DFT results

Formula; Symmetry; Case; lab value; Functional; Work function [eV]
Mn4IrGa; P2_1/m; (10-1)-oriented surface; -; DFT (r2SCAN); 4.04
CaNbO3; Pnma; (010)-oriented surface; -; DFT (r2SCAN); 2.91
VRu3Si2; P-3m1; (10-12)-oriented surface; -; DFT (r2SCAN); 4.70
FeNi; Pmma; (100)-oriented surface; -; DFT (r2SCAN); 4.89
ZrNbSi; Pnma; (201)-oriented surface; -; DFT (r2SCAN); 3.85
Mg3MoN4; P-6m2; (11-23) surface; -; DFT (r2SCAN); 3.35
WSi; P4/nmm; (110)-oriented surface; -; DFT (r2SCAN); 4.52
SmCrCoSi2; P4/nmm; (102)-oriented surface; -; DFT (r2SCAN); 4.24
CuAl2-type Fe2B; -; (312)-oriented surface; Fe2B (I4/mcm): work function 3.3 eV; DFT (r2SCAN); 4.44
TaMn2B4; Immm; (110) surface; -; DFT (r2SCAN); 4.48
CrGe2; I4/mcm; (001)-oriented surface; -; DFT (r2SCAN); 3.70
Cr2FeP3; Pnma; (031)-oriented surface; -; DFT (r2SCAN); 5.18